At the harmonic transition-state theory on optB88-vdW//rev-vdW-DF2 level, the cleavage of adsorbed Si$_2$H$_6$ into 2 surface-bound SiH$_3$ fragments on the (0001) surface of ruthenium already carrying 1.9 acetylacetonate groups per square nanometer (1.59 nm² cell, acac: acetylacetonate) (remark: the same calculation in rev-vdW-DF2 missed its lab check on clean surfaces' barriers; a bond is so stretched that an adsorbate may be little more than its pieces; the barrier may be too high, as the path starts above the reactants' lowest state; an earlier saddle may be higher) shows a log10 of the backward rate constant in s⁻¹ (300 °C, per site at unit coverages) of 2.0.